DFT results

According to SevenNet-l3i5 (machine-learned potential), a neutral U vacancy in USb in Fm-3m (32-atom cell, Sb-rich) has a defect formation enthalpy ΔH$_{f}$ of 0.6 eV.